At the HISS level, carbon substituting for oxygen together with added hydrogen near the amorphous SiO2/amorphous InGaZnO4 interface (2.5 Å deep in a-InGaZnO4, measured from interface 2) (remark: one site in one model; includes a wider rearrangement of the stack; an unsure charge correction; the passivant doesn't stay bonded at the defect; not checked against measurements) shows a ΔE_pass relative to H2 molecules, EF at mid-gap of a-InGaZnO4 (negative = exothermic) of -2.12 eV.

At the HISS level, a Ga dangling bond with three N back-bonds plus an added H atom near the interface between SiO2 and the polar faces of Al0.25Ga0.75N (depth 0.6 Å in Al0.25Ga0.75N from interface 1 between metal-polar (0001) Al0.25Ga0.75N and SiO2) (remark: one site in one model; a lower structure may be missing; not checked against measurements) shows an energy of reaction for passivation, with the atomic chemical potential fixed by H2 molecules and EF at the centre of the Al0.25Ga0.75N band gap (negative if energy is released) of 0.08 eV.

At the HSE level, a C dangling bond with three Si neighbors and an added H atom near the 4H-SiC(0001)/Al2O3 interface (at a depth of 1.0 Å in 4H-SiC, measured from interface 2 between its C face (000-1) and Al2O3) (remark: one site in one model; a lower structure may be missing; a lower state of another sort isn't counted; this method missed its lab check) shows an energy of the passivation reaction with atoms taken from or returned to H2 molecules, for a Fermi level in the middle of the 4H-SiC band gap (negative when exothermic) of -1.83 eV.

According to r²SCAN, Si on Al's site with added H near the interface of amorphous Al2O3 on amorphous InGaZnO4 (0.9 Å into the amorphous Al2O3 from interface 1) (remark: one site in one model; the passivant doesn't stay bonded at the defect; not checked against measurements) has a ΔE_pass relative to H2 molecules, EF at mid-gap of a-InGaZnO4 (negative = exothermic) of -1.60 eV.